Simulation summary

Compound  Symmetry  Case  Method  Remark  Result
CaCrO3  -  (001) film, about 8 Å thick, with Se for the outermost O  MVS  -  vacuum work function 5.60 eV
Pd$_2$FeO$_6$  -  nickel dopant on a palladium site (Ni$_\text{Pd}$) in a sheet, substituted fraction x = 1/8  r²SCAN  doubtful: the cells may be in different spin or electronic states, so their differences needn't come from the stated change  density of electronic states g(E) within roughly 0.4 eV on either side of the Fermi level 0.183 states/eV per atom; DOS spin polarization near E$_F$ -99.37 %; net spin magnetic moment per cell 8 μB; largest on-site spin moment 1.837 μB
MnAl2Ge  Cmcm  (001) surface, 7.9 Å film  LDA  -  vacuum work function 3.77 eV
BaZnO$_2$ (barium zinc oxide)  Pnma, orthorhombic  (100) surface plane, film thickness 14.9 Å  HSE06  -  calculated band gap E$_g$ 2.29 eV
TlCaI$_3$  -  mercury dopant on a thallium site (Hg$_\text{Tl}$) in a sheet, substituted fraction x = 1/6  PBEsol  -  net spin magnetic moment per cell 1 μB; largest on-site spin moment 0.341 μB
Pt4GaSn  P4/mmm  -  SCAN  -  density of electronic states g(E) within roughly 0.4 eV on either side of the Fermi level 0.322 states/eV per atom
ordered Ga$_{0.7}$Al$_{0.3}$  C2/m, monoclinic  (100) surface plane, film thickness 14.8 Å  HSE12s  doubtful: it includes the strain energy of another functional's geometry  surface energy per unit area 0.70 J/m²
Pt$_4$Ca$_3$Si$_2$  C2/m, monoclinic  (010) surface plane, film thickness 8.5 Å  PBEsol  -  vacuum work function 3.71 eV